First-principles data

crystal, system, theory, remark, result
gaseous IrCp(CO)(N2), name: carbonyl(cyclopentadienyl)(dinitrogen)iridium, binary-encounter-Bethe (BEB) theory on G0W0 levels//ωB97X-D3(BJ), not checked against measurements, "electron-impact ionization rate constant (Maxwellian EEDF, Te = 2 eV) 1.5e-15 m³/s; electron-impact ionization rate constant (Maxwellian EEDF, Te = 3 eV) 8.3e-15 m³/s; electron-impact ionization rate constant (Maxwellian EEDF, Te = 5 eV) 4.2e-14 m³/s; electron-impact ionization rate constant (Maxwellian EEDF, Te = 10 eV) 1.9e-13 m³/s"
gaseous OsF3, name: osmium trifluoride, binary-encounter-Bethe (BEB) theory on G0W0 levels//ωB97X-D3(BJ), not checked against measurements, "electron-impact ionization rate constant (Maxwellian EEDF, Te = 2 eV) 1.2e-16 m³/s; electron-impact ionization rate constant (Maxwellian EEDF, Te = 3 eV) 1.1e-15 m³/s; electron-impact ionization rate constant (Maxwellian EEDF, Te = 5 eV) 8.2e-15 m³/s; electron-impact ionization rate constant (Maxwellian EEDF, Te = 10 eV) 4.8e-14 m³/s"
gaseous BF, name: boron monofluoride, binary-encounter-Bethe (BEB) theory on G0W0 levels//ωB97X-D3(BJ), not checked against measurements, "electron-impact ionization rate constant (Maxwellian EEDF, Te = 2 eV) 5.9e-17 m³/s; electron-impact ionization rate constant (Maxwellian EEDF, Te = 3 eV) 5.1e-16 m³/s; electron-impact ionization rate constant (Maxwellian EEDF, Te = 5 eV) 3.4e-15 m³/s; electron-impact ionization rate constant (Maxwellian EEDF, Te = 10 eV) 1.8e-14 m³/s"
gaseous HfEtCl, name: chloro(ethyl)hafnium, binary-encounter-Bethe (BEB) theory on G0W0 levels//ωB97X-D3(BJ), not checked against measurements; the spin-orbit correction may lower a closed shell slightly too much, "electron-impact ionization rate constant (Maxwellian EEDF, Te = 2 eV) 1.5e-15 m³/s; electron-impact ionization rate constant (Maxwellian EEDF, Te = 3 eV) 7.5e-15 m³/s; electron-impact ionization rate constant (Maxwellian EEDF, Te = 5 eV) 3.4e-14 m³/s; electron-impact ionization rate constant (Maxwellian EEDF, Te = 10 eV) 1.4e-13 m³/s"
gaseous GaH2(NHMe), name: dihydrido(methylamido)gallium, binary-encounter-Bethe (BEB) theory on G0W0 levels//ωB97X-D3(BJ), not checked against measurements, "electron-impact ionization rate constant (Maxwellian EEDF, Te = 2 eV) 2.9e-16 m³/s; electron-impact ionization rate constant (Maxwellian EEDF, Te = 3 eV) 2.2e-15 m³/s; electron-impact ionization rate constant (Maxwellian EEDF, Te = 5 eV) 1.4e-14 m³/s; electron-impact ionization rate constant (Maxwellian EEDF, Te = 10 eV) 6.8e-14 m³/s"
gaseous InCl3(NMe3), name: trichloro(trimethylamine)indium, binary-encounter-Bethe (BEB) theory on Hartree-Fock orbitals with an ωB97M-V threshold, not checked against measurements, "electron-impact ionization rate constant (Maxwellian EEDF, Te = 2 eV) 3.2e-16 m³/s; electron-impact ionization rate constant (Maxwellian EEDF, Te = 3 eV) 3.3e-15 m³/s"
gaseous Zn(OH), name: hydroxozinc, binary-encounter-Bethe (BEB) theory on G0W0 levels//ωB97X-D3(BJ), not checked against measurements, "electron-impact ionization rate constant (Maxwellian EEDF, Te = 2 eV) 2.3e-16 m³/s; electron-impact ionization rate constant (Maxwellian EEDF, Te = 3 eV) 1.5e-15 m³/s; electron-impact ionization rate constant (Maxwellian EEDF, Te = 5 eV) 8.4e-15 m³/s; electron-impact ionization rate constant (Maxwellian EEDF, Te = 10 eV) 3.9e-14 m³/s"
gaseous NiMe2(tmeda), name: dimethyl(tetramethylethylenediamine)nickel, binary-encounter-Bethe (BEB) theory on G0W0 levels//ωB97X-D3(BJ), not checked against measurements, "electron-impact ionization rate constant (Maxwellian EEDF, Te = 2 eV) 2e-15 m³/s; electron-impact ionization rate constant (Maxwellian EEDF, Te = 3 eV) 1.1e-14 m³/s; electron-impact ionization rate constant (Maxwellian EEDF, Te = 5 eV) 5.4e-14 m³/s; electron-impact ionization rate constant (Maxwellian EEDF, Te = 10 eV) 2.5e-13 m³/s"